Computed values

Task: estimate the PBEsol result for LaAlC (Cmcm).
Answer: energy of formation -0.25 eV per atom